Calculated properties

surface reaction MoI(ads) → Mo(ads) + I(ads) on Mo(321) / RPBE//rev-vdW-DF2 (remark: this method puts whole depositions too far uphill) / reaction energy with each species adsorbed separately 0.13 eV
the reaction SiBrCl* → SiCl* + Br* on Si-terminated hexagonal MoSi2(10-11) / r2SCAN+rVV10//rev-vdW-DF2 (remark: not checked against measurements; the surface itself rearranges) / reaction energy with each species adsorbed separately -0.66 eV
reaction Si(CH3)3(N(CH3)2)* → Si(CH3)2(N(CH3)2)* + CH3* on W(110) / r2SCAN+rVV10//rev-vdW-DF2 (remark: not checked against measurements) / reaction energy with each species adsorbed separately -1.79 eV
amorphous Si3N4 with 4.3×10¹⁴ cm⁻² NH2 and 4.3×10¹⁴ cm⁻² NH, reaction N-H* + Ru(EtCp)(dmpd) → N-Ru(dmpd)* + EtCpH (Ru(EtCp)(dmpd) = (2,4-dimethylpentadienyl)(ethylcyclopentadienyl)ruthenium), simulation cell cross-section 1.16 nm² / rev-vdW-DF2//r2SCAN+rVV10 (remark: not checked against measurements; its edge-sharing tetrahedra may be unusually reactive; one patch of a glass that a learned potential made; the slab has a lower form) / ΔE_rxn (separated reactants → adsorbed products) 0.68 eV / reaction energy from the separated reactants to the separated products 1.48 eV / gaseous product desorption energy 0.80 eV
surface reaction CH3NC(CH3)NCH_ads → CH3NC(CH3)NC_ads + H_ads on single-crystal Rh(111) / rev-vdW-DF2 (remark: not checked against measurements) / reaction energy with each species adsorbed separately -0.21 eV
amorphous SiO2 surface with an OH density of 4.1 nm⁻², reaction Mo(C6H6)2 → Mo(C6H6)* + C6H6, simulation cell cross-section 1.45 nm² / r2SCAN+rVV10 (remark: not checked against measurements; a structure isn't fully relaxed; one patch of a glass that a learned potential made; the slab has a lower form) / reaction energy from the separated reactants to the separated products 2.22 eV
Ag(111) bearing 0.9 terrace Cl per nm², etch step *Ag + *Cl → AgCl(g) (the Ag is an adatom, and takes Cl from the terrace), 1.15 nm^2 surface supercell / RPBE//r2SCAN+rVV10 (remark: not checked against measurements) / reaction energy including product desorption 1.08 eV / energy change of the surface reaction up to the adsorbed products, without desorption 0.03 eV / energy change on desorption of the gaseous product 1.06 eV
clean copper (111) surface, reaction HfCl4 → HfCl3* + Cl* at a full inhibitor layer of (dimethylamino)dimethyl(octyl)silane (bound by SiMe2(nOct)(NMe2) → SiC12H28N* + ½ H2; 1.3 per nm²), simulation cell cross-section 1.48 nm² / optB88-vdW//r2SCAN+rVV10 (remark: not checked against measurements; the inhibitors move aside, over an unknown barrier) / ΔE_rxn (separated reactants → adsorbed products) -0.54 eV
Si36O75H6 model of amorphous SiO2 with a 1:6 OH-to-Si ratio, reaction Si-OH + NH3 → Si-NH2 + H2O of one molecule with one Si-OH bond, breaking one 1.62 Å bond picked to give a low-energy product, where the target Si has 4 bonds to O and the outgoing O has 1 to H and 1 to Si, meeting at 114° / rev-vdW-DF2 on r2SCAN+rVV10 geometries (remark: the same calculation in r2SCAN+rVV10 missed its lab check on reaction energies; the glass is a bond-switching model) / overall reaction energy from the separated molecule and glass to the reacted glass and gaseous by-product (negative if exothermic) 0.35 eV
aminated (001) surface of monoclinic HfO2, with 3.8 bridging NH2 and 3.8 bridging OH per nm², etch step *Hf + *OH + HCl(g) + H2O(g) → *Hf-Cl + H2O(g) + H2O(g) (HCl turning OH into H2O, with H2O as the proton's relay), 1.06 nm^2 surface supercell / ωB97M-V//r2SCAN+rVV10 (remark: not checked against measurements; other bonds change too; the surface is metastable, as it has a lower form) / reaction energy from the separated reactants to the separated products 0.82 eV / energy change from the separated reactants to the products as adsorbed, desorption not included -1.91 eV / E_des,total (both gaseous products) 2.74 eV
loss of one I atom from adsorbed SiIOCH(CH3)2 to the surface, forming SiOCH(CH3)2* and I*, on Si-terminated TiSi2 (C54) (111) / RPBE//rev-vdW-DF2 (remark: not checked against measurements) / reaction energy with each species adsorbed separately 0.11 eV
Ge(100)(2×1)-Br, one Br atop each dimer atom, etch step (*Ge)2(*GeBr)GeBr → the surface without it + GeBr2(g) (GeBr2 leaving, with its neighbour's Br), 1.28 nm^2 surface supercell / r2SCAN+rVV10 (remark: not checked against measurements; for the first to leave a perfect terrace) / energy change of the surface reaction up to the adsorbed products, without desorption 2.95 eV
reaction HMe-amd* → Me-amd* + H* on Ni/Si-terminated NiSi(111), HMe-amd: N,N'-dimethylacetamidine, Me-amd: N,N'-dimethylacetamidinate / r2SCAN+rVV10//rev-vdW-DF2 (remark: not checked against measurements) / reaction energy with each species adsorbed separately -0.37 eV
(110) surface of NiAl with 9.7 terrace F per nm², etch step *NiF + *F → NiF2(g) (the Ni is an adatom, and takes F from the terrace), 0.92 nm^2 surface supercell / r2SCAN+rVV10 (remark: not checked against measurements; other bonds change too) / energy change of the surface reaction up to the adsorbed products, without desorption -0.22 eV
the reaction Ta(NH2)I3* → Ta(HI)(NH)I2* on N-terminated ε-TaN(10-11) / RPBE//rev-vdW-DF2 (remark: this method puts whole depositions too far uphill) / reaction energy with each species adsorbed separately 1.50 eV
carbon-depositing step CCO* → CO* + C* on the (111) face of platinum / optB88-vdW//rev-vdW-DF2 (remark: not checked against measurements) / reaction energy with each species adsorbed separately -0.56 eV
the reaction CN* → C* + N* on Ir(111) precovered with 7.8 CH per nm², 1.03 nm² cell / rev-vdW-DF2 (remark: not checked against measurements) / reaction energy with each species adsorbed separately 1.16 eV
reaction Co(CH3CH(CH2)NC(CH3)NCH(CH3)CH3)(iPr-amd)* → Co(iPr-amd)* + CH3CH(CH2)NC(CH3)NCH(CH3)CH3* on Co/Si-terminated CoSi(100), iPr-amd: N,N'-diisopropylacetamidinate / RPBE//rev-vdW-DF2 (remark: this method puts whole depositions too far uphill) / reaction energy with each species adsorbed separately -1.25 eV
AlClF2* ⟶ AlF2* + Cl* at the Al-terminated (110) facet of γ-phase TiAl / rev-vdW-DF2 (remark: this method puts whole depositions too far uphill) / reaction energy with each species adsorbed separately 0.43 eV
surface reaction SiCl2I* → SiClI* + Cl* on the Si-terminated MnP-type RhSi(011) surface (axes b < a < c) / optB88-vdW//rev-vdW-DF2 (remark: not checked against measurements) / reaction energy with each species adsorbed separately -0.61 eV
the reaction C2H6* → C2H5* + H* on Co/Si-terminated CoSi2(110) / RPBE//rev-vdW-DF2 (remark: not checked against measurements) / reaction energy with each species adsorbed separately 0.34 eV
reaction CH3C(C)C(CH)CH3* → CH3C(C)CCH3* + CH* on Ru/Si-terminated CsCl-type RuSi(110) / RPBE//rev-vdW-DF2 (remark: not checked against measurements) / reaction energy with each species adsorbed separately 0.31 eV
dissociation of adsorbed N2H4 into 2 adsorbed NH2 on Ru(0001) at a Cp precoverage of 1.9 nm⁻², cell cross-section 1.59 nm^2 / RPBE//rev-vdW-DF2 (remark: not checked against measurements) / reaction energy with each species adsorbed separately -1.83 eV
Si0.5Ge0.5(100)-2×1 capped with one F per dimer atom, etch step (*Ge)2(*SiF)GeF + F(g) → (*Ge)2GeF2 + *SiF• (F• breaking the Ge-Si dimer bond, from the Ge side), 1.22 nm^2 surface supercell / RPBE//r2SCAN+rVV10 (remark: not checked against measurements; one random arrangement of the alloy) / ΔE from the separated reactants to the product -2.84 eV